{"formula": "Pd2ZnIn", "sg": "Fm-3m", "case": "(110) surface, 4.4 Å film", "xc": "DFT-r2SCAN", "avg. NN distance rNN [Å]": 2.643, "film thickness (nucleus to nucleus) [Å]": 2.777, "shortest interatomic distance [Å]": 2.593}
{"formula": "SrRhGa", "sg": "No. 129", "case": "(100) slab, 8.7-Å-thick slab", "xc": "DFT-r2SCAN", "avg. NN distance rNN [Å]": 2.664, "film thickness (nucleus to nucleus) [Å]": 6.873, "shortest interatomic distance [Å]": 2.432}
{"formula": "ordered Ga0.5Al0.5As0.5Sb0.5", "sg": "No. 25", "case": "(100) slab, 6.3-Å-thick slab", "xc": "DFT-HSE06", "avg. NN distance rNN [Å]": 2.526, "film thickness (nucleus to nucleus) [Å]": 4.878, "shortest interatomic distance [Å]": 2.450}
{"formula": "GaAlSe3", "sg": "No. 12", "case": "atomically thin sheet, 1-layer", "xc": "r²SCAN+D3(BJ)", "avg. NN distance rNN [Å]": 2.398, "separation of the outermost nuclei along the surface normal [Å]": 8.680, "a-axis length [Å]": 3.669, "lattice constant b [Å]": 12.77}